DFT results

the aqueous cleavage of the Si-N bond of Si(OH)2-NH in the ring Si(OH)2NH(SiH2NH)3 (a cluster model of silicon nitride) by HF2⁻, 3 further explicit waters, etchant at 1 mol/L, associative path by PBE0-D3(BJ)/SMD//B3LYP-D4 (remark: this method missed its lab check) => Gibbs energy of the product complex relative to the separated reactants (25 °C) -24.8 kJ/mol
the aqueous cleavage of the Ga-O bond of Ga(OH)2(H2O)-OGa(OH)2(H2O) (a cluster model of Ga2O3) by HF2⁻ with NH4⁺, 3 further explicit waters, etchant at 1 mol/L, its parts already together, a path on which the metal first binds the new group by PBE0-D3(BJ)/SMD//B3LYP-D4 (remark: this method missed its lab check; includes the metal's uptake of water; the metal may hold too few waters; forms with a further bridge, which can be much lower, were left out) => Gibbs energy of the product complex relative to the separated reactants (25 °C) -27.4 kJ/mol
Si-N bond-breaking reaction in wet etching of silicon nitride (modeled as a SiF₃-NHSiH₃ cluster) by aqueous HF₂⁻ with NH₄⁺, 1 M pre-complexed etchant, +3 explicit H2O, associative route by ωB97M-V/C-PCM//B3LYP-D4 (remark: this method missed its lab check) => Gibbs energy of the product complex relative to the separated reactants (25 °C) -69.8 kJ/mol
Si–Ge bond cleavage in Si(GeH₃)(OH)₂-GeH₃ (SiGe cluster model) by HF with acetic acid in aqueous solution, 1 M pre-complexed etchant, +3 explicit H2O, associative route by r2SCAN-D4/SMD//B3LYP-D4 (remark: this method missed its lab check) => Gibbs energy of the product complex relative to the separated reactants (25 °C) -92.9 kJ/mol
Ga–O bond cleavage by F⁻ in the gallium silicate cluster model Ga(OH)₂(H₂O)-OSi(OH)₃ in aqueous solution, 3 additional explicit H₂O, etchant at 1 mol L⁻¹, path starting with binding of the new group at the metal center by LC-ωPBE-D3(BJ)/SMD//B3LYP-D4 (remark: this method missed its lab check; includes the metal's uptake of water; the metal may hold too few waters; forms with a further bridge, which can be much lower, were left out) => Gibbs energy of the product complex relative to the separated reactants (25 °C) -9.6 kJ/mol
aqueous etch step in which water, assisted by NH₃, cleaves the Si-Si bond of the Si cluster model Si(OH)₃-SiH₃, plus 3 explicit H2O, etchant conc. 1 M, proceeding associatively by PBE0-D3(BJ)/SMD//B3LYP-D4 (remark: this method missed its lab check) => Gibbs energy of the product complex relative to the separated reactants (25 °C) -80.2 kJ/mol
aqueous cleavage of the Si-N bond of Si(OPO(OH)2)(OH)2-NHSiH3 (a cluster model of nitride in phosphoric acid) by F⁻, plus 3 explicit H2O, etchant conc. 1 M, proceeding associatively by r2SCAN-D4/SMD//B3LYP-D4 (remark: this method missed its lab check) => Gibbs energy of the product complex relative to the separated reactants (25 °C) -85.8 kJ/mol
aqueous cleavage of the Si-Si bond of SiH-Si at a corner of a ten-atom cage cut from silicon and capped with H, as on a (111) face (a cluster model of silicon) by F⁻, plus 3 explicit H2O, etchant conc. 1 M, proceeding associatively by ωB97M-V/C-PCM//B3LYP-D4 (remark: this method missed its lab check) => Gibbs energy of the product complex relative to the separated reactants (25 °C) -6.6 kJ/mol
reaction in water of the HF₂⁻ anion with the silicon nitride model compound Si(OH)₃-NHSiH₃ to break the Si–N bond, plus 3 explicit H2O, etchant conc. 1 M, proceeding associatively by ωB97M-V/C-PCM//B3LYP-D4 (remark: this method missed its lab check) => Gibbs energy of the product complex relative to the separated reactants (25 °C) -31.8 kJ/mol
the aqueous cleavage of the Si-O bond of SiF2-O in the ring SiF2O(SiH2O) (a cluster model of strained SiO2) by HF, 3 further explicit waters, etchant at 1 mol/L, associative path by LC-ωPBE-D3(BJ)/SMD//B3LYP-D4 (remark: this method missed its lab check) => Gibbs energy of the product complex relative to the separated reactants (25 °C) -103.8 kJ/mol
aqueous cleavage of the Si-O bond of Si(OH)2-O in the ring Si(OH)2O(Si(OH)2O)3 (a cluster model of SiO2) by HF with H3O⁺, 1 M pre-complexed etchant, +3 explicit H2O, associative route by r2SCAN-D4/SMD//B3LYP-D4 (remark: this method missed its lab check) => Gibbs energy of the product complex relative to the separated reactants (25 °C) -10.2 kJ/mol
aqueous cleavage of the Si-Si bond of Si(OH)-Si across the dimer of a nine-atom cage cut from Si(100) and capped with H (a cluster model of silicon) by F⁻, plus 3 explicit H2O, etchant conc. 1 M, proceeding associatively by ωB97M-V/SMD//B3LYP-D4 (remark: this method missed its lab check) => Gibbs energy of the product complex relative to the separated reactants (25 °C) -56.9 kJ/mol